Simulation summary

| Crystal | Symmetry | Case | Method | Remark | Surface formation energy [J/m²] | observed |
|---|---|---|---|---|---|---|
| Ga1 Ge1 O6 Sr1 Y1 | Pc, No. 7 | (012) face | r2SCAN+rVV10 | - | 1.46 | - |
| beta-silicon nitride | P6₃/m, No. 176 | (112̄0) face | r²SCAN | - | 2.16 | Si3N4 (phase not stated): mean surface energy = 1.8 J/m² (powder, clean, not oxidised) |
| barium dititanate | C2, No. 5 | (110) face | r²SCAN | - | 0.87 | - |
| Mg16 N24 Sb7 Tc1 | Pm, No. 6 | (010) face | r²SCAN | - | 1.39 | - |
| Ca7BeMn8Te8O48 | P1 | (001) surface | r2SCAN+U | may be polar | 1.11 | - |
| α-titanium monoxide | C2/m, No. 12 | (201̄) face | r²SCAN | - | 1.39 | - |
| Ca3PbO | P63/mmc | (20-21) surface | r²SCAN | perhaps lowered by a distortion | 0.88 | - |
| CuInI2 | I-42d | (310) surface | r2SCAN+rVV10 | perhaps lowered by a distortion | 0.18 | - |
| ZnTaSbO6 | P42nm | (103) surface | r²SCAN | - | 1.42 | - |
| BiCuS2 | Pnma | (102) surface | r2SCAN+D4 | - | 0.51 | - |
| As2 Zr3 | Pnma, No. 62 | (013) face | r²SCAN | - | 1.38 | - |
| Pd2 Ta1 | I4/mmm, No. 139 | (103) face | r²SCAN | - | 2.44 | - |